Simulation summary

[r2SCAN] Cu (copper) (space group Fm-3m), decohesion at a (111) layer of arsenic atoms substituting for copper, 4.52 As per nm² or 1 per 4 primitive cells of the plane, neutral cell, cut between atomic planes 2.06 Å apart: unrelaxed cleavage energy at full separation = 2.274 J m-2
[r2SCAN] 2H-tungsten(IV) selenide, P-vacancy pair (P_Se–V_Se), 2H polytype, at the measured lattice, charge 0, C3v symmetry, local vibrational mode: the highest of 2: harmonic vibrational frequency = 394 1/cm
[optB88-vdW//r²SCAN+rVV10] a-TiO2 with an OH site density of 4.1 sites/nm², reaction C4H9S* → C4H8 + S* + H* at a full inhibitor layer of butanethiol (bound by BuSH + OH* → C4H9S* + H2O; 2.7 per nm²), 1.46 nm² cell (remark: r2SCAN+rVV10 missed its lab check on layers' densities and losses; one patch of a glass that a learned potential made): energy barrier to reaction = 2.00 eV
[RPBE//rev-vdW-DF2] reaction MoCl5(g) + 13/2 Si2Cl6(g) → MoSi2(s) + 11 SiCl4(g) (remark: this method missed its lab check, putting depositions too far uphill): electronic energy of reaction = -5.08 eV, Δ_rG at 200 °C, p_i = 1 bar for every gas = -6.79 eV, Δ_rG at 300 °C, p_i = 1 bar for every gas = -7.09 eV, Δ_rG at 400 °C, p_i = 1 bar for every gas = -7.37 eV
[LAK + Boltzmann transport with a constant relaxation time] HfPtAl (space group P-62c), r2SCAN structure (remark: the same calculation in r2SCAN missed its lab check on Hall coefficients for a constant mean free path; so anisotropic that a polycrystal's value can lie far from the mean): weak-field ordinary Hall coefficient at 295 K with the magnetic field along the a axis = 2.99 ×10⁻¹⁰ m³/C, low-field ordinary Hall coefficient R_H at 295 K for B ∥ c = 62.1 ×10⁻¹⁰ m³/C, 295 K ordinary Hall coeff. (low field, avg. over directions, − for electrons, + for holes) = 22.7 ×10⁻¹⁰ m³/C
[rev-vdW-DF2] one Co atom on free-standing monolayer 1H-NbS2 with two S vacancies, one in each face and as close as they can be, where it lands (remark: the same calculation in r2SCAN+rVV10 missed its lab check): out-of-plane distance from the center plane of the sheet = 1.05 Å
[B2GP-PLYP-D3(BJ)//ωB97X-D3(BJ)] gas-phase dissociative ionization e⁻ + Mo(NMe2)2 → Mo(NMe2) + NMe2⁺ + 2 e⁻ (remark: not checked against measurements; a ground state's spin is unsure; the ion is taken intact, though it has a lower isomer): thermochemical threshold at 0 K = 12.13 eV
[r²SCAN molecular dynamics] Al2O3, recoiling O atom, corundum structure, bonded to 4 Al, 190-atom cell at 0 K, kicked along [0.96 -1 0.04 0.74], 29° from pointing at a bonded neighbour, on a line that passes 0.8 Å from the O atom 2.6 Å ahead, one trajectory after a recoil of 46.9 eV: kinetic energy of the primary knock-on atom at 28.35 fs = 1.90 eV, kinetic energy of the primary knock-on atom at 42.49 fs = 1.23 eV, kinetic energy of the primary knock-on atom at 63.22 fs = 0.55 eV, kinetic energy of the primary knock-on atom at 92.59 fs = 0.84 eV, kinetic energy of the primary knock-on atom at 139.61 fs = 1.08 eV, kinetic energy of the primary knock-on atom at 211.01 fs = 0.15 eV